Q: What does PBE+D3(BJ) give for nickel hexathiohypodiphosphate (NiPS3) in C2/m ([100] axis strained uniaxially by +2%) (remark: not the ground state)?
A: The distance from sulfur to the furthest atom in its first coordination sphere is 2.061 Å and the avg. transverse strain ε_T is -0.469 %.

Task: estimate the GW (G₀W₀@PBE) result for InGa2BN4 in P3m1.
Answer: computed E_g 1.65 eV

Q: What does PET-OMat-S (machine-learned potential) give for CdB2CGe in Pmn2_1?
A: The G_Hill is 43.48 GPa and the E_Hill is 112.3 GPa.

Task: estimate the DFT (LDA) result for YScTa2O8 in P2 ([100] axis strained uniaxially by -1.5%).
Answer: m_h* (harmonic average over directions) 2.173 m_0, energy difference ΔE with respect to the unstrained lattice 1.034 meV per atom and tension-positive uniaxial stress -2.080 GPa

Q: What does DFT-PBEsol give for Fe3CoB4 in Imm2?
A: The net magnetization is 0.53 μB per atom.

Task: estimate the DFT (LDA) result for Si5C4Ge in R3m.
Answer: mean density of states in a window of roughly ±0.2 eV centred on E_F 0.209 states/eV per atom

Q: What does PET-OMat-S (machine-learned potential) give for Ta5C6 in P6_3/mcm?
A: The B_0 is 254 GPa.

Task: estimate the DFT-PBE result for MgZnO2 in R-3m (+1% uniaxial strain along [1-100]).
Answer: energy difference ΔE with respect to the unstrained lattice 0.866 meV per atom and tension-positive uniaxial stress 2.583 GPa